Computed values

G₀W₀@r²SCAN gives ZnGa₂O₄ spinel (at the r2SCAN geometry) a calculated smallest direct gap of 5.23 eV.